DFT results

crystal; symmetry; theory; result
Y2PdAu3Al4; #115; DFT (r2SCAN); "Re(ε) at 633 nm -6.6; imaginary part of the relative permittivity at 633 nm 12"
SrYCu10; #47; DFT (r2SCAN); "spectral reflectance R(λ) at 450 nm 52 %; spectral reflectance R(λ) at 550 nm 59 %; spectral reflectance R(λ) at 633 nm 66 %; spectral reflectance R(λ) at 650 nm 68 %"
SrPd2Au10; #69; DFT (r2SCAN); "average Bader volume of Sr 17.8 Å^3; average Bader volume of Pd 15.9 Å^3; average Bader volume of Au 19.6 Å^3"
scandium oxybromide; #59; hybrid DFT (HSE06); calculated VBM–CBM gap 4.8 eV
Ta2NiPt; #99; DFT (r2SCAN); formation energy -0.5 eV/atom
D019 WCo3; P63/mmc; DFT (r2SCAN); absolute value of the spin moment μS at the Co site (SOC included) 1.12 Bohr magnetons
MgMnRhCu; #119; DFT (r2SCAN); product of resistivity and electron mean free path along the least favourable axis 23.6 ×10⁻¹⁶ Ω m²
La2NiIr3Ga4; #115; DFT (r2SCAN); "average Bader volume of La 20.7 Å^3; average Bader volume of Ni 15.1 Å^3; average Bader volume of Ir 24.4 Å^3; average Bader volume of Ga 14.1 Å^3"